1. tantalum disilicide (P6_222), Ag dissolved, rich limits set by the pure elements or spontaneous vacancies, ignoring other compounds: r²SCAN (remark: not checked against measurements) activation energy for interstitial diffusion at equilibrium under Ta-rich conditions, referenced to the most stable site 5.14 eV, activation energy for interstitial diffusion at equilibrium under Si-rich conditions, referenced to the most stable site 4.45 eV
2. ditantalum nitride (P-31m), Mn dissolved, rich limits set by the pure elements or spontaneous vacancies, ignoring other compounds: optB86b-vdW on r2SCAN geometries (remark: not checked against measurements) activation energy for interstitial diffusion at equilibrium under Ta-rich conditions, referenced to the most stable site 4.34 eV, activation energy for interstitial diffusion at equilibrium under N-rich conditions, referenced to the most stable site 5.89 eV
3. titanium disilicide (Fddd), Nb dissolved, rich limits set by the pure elements or spontaneous vacancies, ignoring other compounds: r²SCAN (remark: not checked against measurements; a lower, disordered structure isn't counted; this route is in doubt) activation energy for interstitial diffusion at equilibrium under Ti-rich conditions, referenced to the most stable site 4.26 eV, activation energy for interstitial diffusion at equilibrium under Si-rich conditions, referenced to the most stable site 5.84 eV
4. HfN (Fm-3m), dissolved W, rich limits set by the pure elements or spontaneous vacancies, ignoring other compounds: PBEsol on r2SCAN geometries (remark: not checked against measurements) activation energy for interstitial diffusion at equilibrium under Hf-rich conditions, referenced to the most stable site 10.26 eV, activation energy for interstitial diffusion at equilibrium under N-rich conditions, referenced to the most stable site 12.15 eV